DFT results

Task: estimate the DFT (r2SCAN) result for ZrZnAg (I4mm).
Answer: V/N 17.9 Å³/atom

Task: estimate the r²SCAN+D3(BJ) result for YAgSe2 (P-421m).
Answer: electron effective mass 0.41 m₀

Q: What does PET-OMat-S+D3(BJ) (machine-learned potential) give for YWN3 (R3c) (-1% uniaxial strain along [11-20])?
A: The V/N is 12.1 Å³/atom.

Q: What does PET-OMAD-S (machine-learned potential) give for GaAlInBP<sub>4</sub> (Pm)?
A: The enthalpy of formation is -0.19 eV/atom.

Q: What does PET-OMat-S (machine-learned potential) give for TiWSi (P4/nmm)?
A: The V/N is 15.9 Å³/atom.

Task: estimate the WC result for MoRhNi (P63/mmc) (on the lattice of TaRhNi).
Answer: net spin moment 0.27 μ_B/atom

Q: What does HSE06+D3(BJ) give for vanadium(V) fluoride (VF<sub>5</sub>) (Cc) (external pressure of 1 GPa)?
A: The computed VBM–CBM gap is 5.43 eV.

Q: What does DFT (r2SCAN) give for GaAlTe<sub>2</sub>Se (Cc)?
A: The highest phonon frequency at q = 0 for the cell used in the calculation is 391.6 1/cm and the energy of mixing ΔE<sub>mix</sub> (reference states: GaAlSe<sub>3</sub> and GaAlTe<sub>3</sub>, both in space group Cc) is 1.440 meV per atom.

Task: estimate the DFT (r2SCAN) result for Ga<sub>5</sub>AlN<sub>2</sub>P<sub>4</sub> (P3m1) (-1.6% biaxial strain parallel to (11-20)).
Answer: elastic strain energy 5.961 meV per atom and direction-averaged in-plane stress σ<sub>ip</sub> (positive for tension) -3.618 GPa

Task: estimate the DFT (r2SCAN) result for Pt3GeSi2 (C222) (on the lattice of Pt3PdSi2).
Answer: mean density of states in a window of roughly ±0.2 eV centred on E<sub>F</sub> 0.321 states/eV per atom

Task: estimate the DFT-PBEsol result for ordered Mg<sub>0.5</sub>Hg<sub>0.5</sub>O (R-3m) (external pressure of 16 GPa).
Answer: V/N 11.8 Å³/atom

Task: estimate the rev-vdW-DF2 result for Ga2Al2N3P (P3m1) (+1.6% biaxial strain in the (0001) plane).
Answer: V/N 13.3 Å³/atom